DFT results

Within optB88-vdW//rev-vdW-DF2, the dissociation step *Al(C2H5)3 → *Al(C2H5)2 + *C2H5 on the (110) facet of NiAl terminated by both Al and Ni (remark: the same calculation in rev-vdW-DF2 missed its lab check) is found to have an Ea from the adsorbed reactant of 0.27 eV and a transition-state energy relative to the gas-phase reactant of -0.98 eV.

ion-pair production in the gas phase (e + TaHF → TaF⁺ + H⁻ + e) was studied in B2GP-PLYP-D3(BJ)//ωB97X-D3(BJ) (remark: not checked against measurements; a ground state's spin is unsure), where its thermodynamic threshold (T = 0 K) equals 9.81 eV.